Calculated properties

The (112) surface of Ce3O2Se3 (I4/mmm) was studied in DFT (r2SCAN), where its WF equals 3.80 eV. A (01-13)-oriented surface of Ta₄W₂Mo₃ (P-3m1) was studied in DFT (r2SCAN), where its WF equals 4.73 eV. Within DFT (r2SCAN), a (100)-oriented surface of FeGa₄Al (I4/mcm) is found to have a WF of 4.20 eV. Within r2SCAN+rVV10, a (10-14)-oriented surface of Sc₂InS (R-3m) is found to have a WF of 3.46 eV. Within DFT (r2SCAN), a (01-15)-oriented surface of Hf₂ZrC₂ (R-3m) is found to have a WF of 3.70 eV. Within r2SCAN+rVV10, a (010)-oriented surface of Y₃GeSe₂ (Immm) is found to have a WF of 2.92 eV. The (130) surface of Sr2F5 (Ibam) was studied in DFT (r2SCAN), where its WF equals 6.86 eV. A (10-14)-oriented surface of LaZnPb (P6₃/mmc) was studied in DFT (r2SCAN), where its WF equals 3.69 eV. Within DFT (r2SCAN), a (11-20)-oriented surface of Ta₆Nb (R-3) is found to have a WF of 4.09 eV. The (01-12) surface of VCrGeC (P-3m1) was studied in DFT (r2SCAN), where its WF equals 4.19 eV. A (112)-oriented surface of BaAg₄ (C2/m) was studied in DFT (r2SCAN), where its WF equals 3.28 eV. A (132)-oriented surface of CaZn₃ (Cmcm) was studied in DFT (r2SCAN), where its WF equals 3.47 eV. A (12-38)-oriented surface of Sc₃MgAg₄ (R-3m) was studied in DFT (r2SCAN), where its WF equals 3.46 eV. A (110)-oriented surface of Zr₃Te (I-4) was studied in DFT (r2SCAN), where its WF equals 3.22 eV. Within DFT (r2SCAN), a (103)-oriented surface of La₃InTe₂ (Immm) is found to have a WF of 3.22 eV. Within DFT (r2SCAN), a (010)-oriented surface of BaPtIn₂ (Cmcm) is found to have a WF of 2.23 eV.